First-principles data

According to ωB97X-D3(BJ), the gas-phase protolysis TiCl4 + PH3 → Ti(PH2)Cl3 + HCl has an entropy change from separated reactants to the transition state on the singlet potential energy surface at 298 K and 1 bar of -130.2 J/(mol K) and a ZPVE term in the enthalpy barrier for the singlet channel with respect to infinitely separated reactants of -3.6 kJ/mol.
At the ωB97X-D3(BJ) level, the gas-phase ligand-exchange reaction GaHF2 + SiH4 → GaH2F + SiH3F shows an entropy change from separated reactants to the transition state on the singlet potential energy surface at 298 K and 1 bar of -138.2 J/(mol K) and a ZPVE term in the enthalpy barrier for the singlet channel with respect to infinitely separated reactants of 8.0 kJ/mol.
According to ωB97X-D3(BJ), the gas-phase reaction SiH2Cl2 + HBr → SiHBrCl2 + H2 has an entropy change from separated reactants to the transition state on the singlet potential energy surface at 298 K and 1 bar of -132.7 J/(mol K) and a ZPVE term in the enthalpy barrier for the singlet channel with respect to infinitely separated reactants of 2.3 kJ/mol.
At the ωB97X-D3(BJ) level, the gas-phase ligand-exchange reaction SiHCl2CH2CH3 + Zn(C2H5)2 → SiCl2(CH2CH3)2 + ZnH(C2H5) shows an entropy change from separated reactants to the transition state on the singlet potential energy surface at 298 K and 1 bar of -205.2 J/(mol K) and a ZPVE term in the enthalpy barrier for the singlet channel with respect to infinitely separated reactants of 4.8 kJ/mol.
At the ωB97X-D3(BJ) level, the gas-phase protolysis In(CH3O)(CH3)2 + CH3OH → In(CH3O)2(CH3) + CH4 shows an entropy change from separated reactants to the transition state on the singlet potential energy surface at 298 K and 1 bar of -167.8 J/(mol K) and a ZPVE term in the enthalpy barrier for the singlet channel with respect to infinitely separated reactants of -6.7 kJ/mol.
According to ωB97X-D3(BJ) (ωB97X-V for some structures), the gas-phase reaction RuOF4 + HCOOH → RuO(HCOO)F3 + HF has an entropy change from separated reactants to the transition state on the singlet potential energy surface at 298 K and 1 bar of -165.6 J/(mol K) and a ZPVE term in the enthalpy barrier for the singlet channel with respect to infinitely separated reactants of 1.2 kJ/mol.
At the ωB97X-D3(BJ) level, the gas-phase ligand-exchange reaction NiHCl + SiH4 → NiH2 + SiH3Cl shows a standard entropy of activation at 298 K (p° = 1 bar) on the triplet surface with respect to infinitely separated reactants of -127.5 J/(mol K) and a ΔZPVE from separated reactants to the transition state on the triplet PES of 6.7 kJ/mol.
At the ωB97X-D3(BJ) level, the gas-phase addition Mo((CH3)3CN)2Cl2 + H2O → Mo((CH3)3CNH)((CH3)3CN)(OH)Cl2 shows an entropy change from separated reactants to the transition state on the singlet potential energy surface at 298 K and 1 bar of -166.5 J/(mol K) and a ZPVE term in the enthalpy barrier for the singlet channel with respect to infinitely separated reactants of 1.0 kJ/mol.
According to ωB97X-D3(BJ), the gas-phase oxidative addition WCp2 + Cl2 → WCp2Cl2 (remark: spin-contaminated) has an entropy change from separated reactants to the transition state on the singlet potential energy surface at 298 K and 1 bar of -126.6 J/(mol K) and a ZPVE term in the enthalpy barrier for the singlet channel with respect to infinitely separated reactants of 1.7 kJ/mol.
According to ωB97X-D3(BJ), the gas-phase protolysis Ni(Me-amd)2 + N2H4 → Ni(Me-amd)(NH2NH) + HMe-amd (HMe-amd: N,N'-dimethylacetamidine, Me-amd: N,N'-dimethylacetamidinate) has an entropy change from separated reactants to the transition state on the singlet potential energy surface at 298 K and 1 bar of -181.1 J/(mol K) and a ZPVE term in the enthalpy barrier for the singlet channel with respect to infinitely separated reactants of -0.8 kJ/mol.
At the ωB97X-D3(BJ) level, the gas-phase reaction GaH2(C2H5) + H2 → GaH3 + C2H6 shows an entropy change from separated reactants to the transition state on the singlet potential energy surface at 298 K and 1 bar of -119.4 J/(mol K) and a ZPVE term in the enthalpy barrier for the singlet channel with respect to infinitely separated reactants of 13.5 kJ/mol.
At the ωB97X-D3(BJ) level, the gas-phase protolysis Pt(CH2CHCH2)2 + CH3C(O)OH → Pt(CH2CHCH2)(CH3C(O)O) + CH3CHCH2 shows an entropy change from separated reactants to the transition state on the singlet potential energy surface at 298 K and 1 bar of -167.3 J/(mol K) and a ZPVE term in the enthalpy barrier for the singlet channel with respect to infinitely separated reactants of -10.5 kJ/mol.
At the ωB97X-D3(BJ) level, the protonolysis reaction Ga(C2H5)3 + CH3C(O)OH → Ga(CH3C(O)O)(C2H5)2 + C2H6 in the gas phase shows an entropy change from separated reactants to the transition state on the singlet potential energy surface at 298 K and 1 bar of -190.3 J/(mol K) and a ZPVE term in the enthalpy barrier for the singlet channel with respect to infinitely separated reactants of -3.0 kJ/mol.
According to ωB97X-D3(BJ) (ωB97X-V for some structures), the gas-phase oxidative addition Ru(cymene) + HBr → RuH(cymene)Br (cymene: p-cymene) (remark: spin-contaminated) has an entropy change from separated reactants to the transition state on the singlet potential energy surface at 298 K and 1 bar of -135.5 J/(mol K) and a ZPVE term in the enthalpy barrier for the singlet channel with respect to infinitely separated reactants of 2.1 kJ/mol.
At the ωB97X-D3(BJ) level, the gas-phase reaction Al(C2H5)I2 + HI → AlI3 + C2H6 shows an entropy change from separated reactants to the transition state on the singlet potential energy surface at 298 K and 1 bar of -154.0 J/(mol K) and a ZPVE term in the enthalpy barrier for the singlet channel with respect to infinitely separated reactants of 0.8 kJ/mol.
At the ωB97X-D3(BJ) level, the gas-phase reaction Hf(CH3O)(MeCp)2(CH3) + B(OH)(OSiH3)2 → Hf(OB(OSiH3)2)(CH3O)(MeCp)2 + CH4 (second reactant: a molecular model of boron's hydroxyl; surface modeled: silica) (remark: another of the model's groups binds in the highest saddle, which may lie too low) shows an entropy change from separated reactants to the transition state on the singlet potential energy surface at 298 K and 1 bar of -247.8 J/(mol K) and a ZPVE term in the enthalpy barrier for the singlet channel with respect to infinitely separated reactants of 0.4 kJ/mol.
At the ωB97X-D3(BJ) level, the gas-phase abstraction Sc(Me-amd)Cp2 + H → Sc(CH3NC(CH3)NCH2)Cp2 + H2 (Me-amd: N,N'-dimethylacetamidinate) shows a ΔS‡ (298 K, 1 bar, doublet path, vs. separated reactants) of -109.8 J/(mol K) and a ZPVE term in the enthalpy barrier for the doublet channel with respect to infinitely separated reactants of -4.1 kJ/mol.
At the ωB97X-D3(BJ) level, the gas-phase protolysis GeH3F + HF → GeH2F2 + H2 shows an entropy change from separated reactants to the transition state on the singlet potential energy surface at 298 K and 1 bar of -129.7 J/(mol K) and a ZPVE term in the enthalpy barrier for the singlet channel with respect to infinitely separated reactants of -0.1 kJ/mol.
At the ωB97X-D3(BJ) level, the gas-phase protolysis AlH(CH3)2 + (CH3)3CNH2 → Al((CH3)3CNH)(CH3)2 + H2 shows an entropy change from separated reactants to the transition state on the singlet potential energy surface at 298 K and 1 bar of -180.3 J/(mol K) and a ZPVE term in the enthalpy barrier for the singlet channel with respect to infinitely separated reactants of -3.6 kJ/mol.
At the ωB97X-D3(BJ) level, the metathesis reaction Ir(CH2CHCH2)(CO)3(g) + SiH3N(CH3)2(g) → Ir(N(CH3)2)(CO)3(g) + SiH3CH2CHCH2(g) shows an entropy change from separated reactants to the transition state on the singlet potential energy surface at 298 K and 1 bar of -221.0 J/(mol K) and a ZPVE term in the enthalpy barrier for the singlet channel with respect to infinitely separated reactants of 10.5 kJ/mol.
At the ωB97X-D3(BJ) level, gas-phase Si2H6 activation by IrH(CO)3 through oxidative addition to yield IrH(SiH3)2(CO)3 shows an entropy change from separated reactants to the transition state on the singlet potential energy surface at 298 K and 1 bar of -159.0 J/(mol K) and a ZPVE term in the enthalpy barrier for the singlet channel with respect to infinitely separated reactants of 6.2 kJ/mol.
At the ωB97X-D3(BJ) level, the gas-phase ligand metathesis of allyl(cyclopentadienyl)nickel with SiCl4 giving chloro(cyclopentadienyl)nickel and SiCl3CH2CHCH2 shows an entropy change from separated reactants to the transition state on the singlet potential energy surface at 298 K and 1 bar of -170.5 J/(mol K) and a ZPVE term in the enthalpy barrier for the singlet channel with respect to infinitely separated reactants of 1.9 kJ/mol.
At the ωB97X-D3(BJ) level, the gas-phase reaction SiCl(CH3)2(OCH3) + CH3OH → SiCl(CH3)(OCH3)2 + CH4 shows an entropy change from separated reactants to the transition state on the singlet potential energy surface at 298 K and 1 bar of -182.5 J/(mol K) and a ZPVE term in the enthalpy barrier for the singlet channel with respect to infinitely separated reactants of -2.8 kJ/mol.
At the ωB97X-D3(BJ) level, the gas-phase ligand exchange HfHI3 + SiH4 → HfH2I2 + SiH3I shows an entropy change from separated reactants to the transition state on the singlet potential energy surface at 298 K and 1 bar of -154.1 J/(mol K) and a ZPVE term in the enthalpy barrier for the singlet channel with respect to infinitely separated reactants of 9.9 kJ/mol.
According to ωB97X-D3(BJ), the gas-phase reaction Hf(N(CH3)2)3Cp + cyclo[NHSiH2NHSiH2] → Hf(NHSiH2NHSiH2(cyclo[CHCHCHCHCH]))(N(CH3)2)3 (second reactant: a molecular model of a silazane ring of two Si; surface modeled: silicon nitride) (remark: another of the model's groups binds in the highest saddle, which may lie too low; a structure keeps a stray imaginary mode) has an entropy change from separated reactants to the transition state on the singlet potential energy surface at 298 K and 1 bar of -206.5 J/(mol K) and a ZPVE term in the enthalpy barrier for the singlet channel with respect to infinitely separated reactants of 7.0 kJ/mol.
At the ωB97X-D3(BJ) level, the gas-phase protolysis BCl3 + CH3SH → BCl2SCH3 + HCl shows an entropy change from separated reactants to the transition state on the singlet potential energy surface at 298 K and 1 bar of -157.9 J/(mol K) and a ZPVE term in the enthalpy barrier for the singlet channel with respect to infinitely separated reactants of -4.4 kJ/mol.
According to ωB97X-D3(BJ), the gas-phase addition Mo((CH3)3CN)2(N(CH3)2)2 + SiH4 → MoH(SiH3NC(CH3)3)((CH3)3CN)(N(CH3)2)2 has an entropy change from separated reactants to the transition state on the singlet potential energy surface at 298 K and 1 bar of -197.7 J/(mol K) and a ZPVE term in the enthalpy barrier for the singlet channel with respect to infinitely separated reactants of 16.2 kJ/mol.
According to ωB97X-D3(BJ), the insertion channel of the gas-phase SiF2 + Nb(CH3)3Cl2 reaction leading to Nb(SiF2CH3)(CH3)2Cl2 has an entropy change from separated reactants to the transition state on the singlet potential energy surface at 298 K and 1 bar of -140.6 J/(mol K) and a ZPVE term in the enthalpy barrier for the singlet channel with respect to infinitely separated reactants of 2.5 kJ/mol.
According to ωB97X-D3(BJ) (ωB97X-V for some structures), the gas-phase abstraction channel Ni(tmeda)Cl2 + NH2 → Ni(CH3N(CH2)CH2CH2N(CH3)CH3)Cl2 + NH3 (tmeda: tetramethylethylenediamine) (remark: spin-contaminated) has a ΔS‡ (298 K, 1 bar, doublet path, vs. separated reactants) of -171.7 J/(mol K) and a ZPVE term in the enthalpy barrier for the doublet channel with respect to infinitely separated reactants of 1.5 kJ/mol.
According to ωB97X-D3(BJ), the gas-phase protolysis NbCp(CO)4 + HI → NbI(CO)4 + CpH has an entropy change from separated reactants to the transition state on the singlet potential energy surface at 298 K and 1 bar of -159.5 J/(mol K) and a ZPVE term in the enthalpy barrier for the singlet channel with respect to infinitely separated reactants of 1.3 kJ/mol.
According to ωB97X-D3(BJ), the gas-phase reaction of Al(CH3CH(CH3)O)(CH3)Cl with HCl to form Al(CH3CH(CH3)O)Cl2 and CH4 has an entropy change from separated reactants to the transition state on the singlet potential energy surface at 298 K and 1 bar of -146.2 J/(mol K) and a ZPVE term in the enthalpy barrier for the singlet channel with respect to infinitely separated reactants of 0.4 kJ/mol.
At the ωB97X-D3(BJ) level, the gas-phase abstraction Cu(Me-amd) + OH → Cu(CH3NC(CH2)NCH3) + H2O (Me-amd: N,N'-dimethylacetamidinate) shows a ΔS‡ (298 K, 1 bar, doublet path, vs. separated reactants) of -172.4 J/(mol K) and a ZPVE term in the enthalpy barrier for the doublet channel with respect to infinitely separated reactants of -0.8 kJ/mol.